{"compound": "α-cristobalite SiO2(101) with 4.9 single silanols per nm²", "system": "band of the O-H stretch of OH bonded to Si (2 modes per cell) at the reacting site after the step O-SiMe3* + WF6 → O-WF5* + SiMe3F (earlier: SiMe3(NMe2) binds at O-H and loses NMe2 as HNMe2), 1.6 nm² cell", "method": "rev-vdW-DF2", "remark": "the product may have lower forms", "average length of the stretching bonds [angstrom]": 0.972}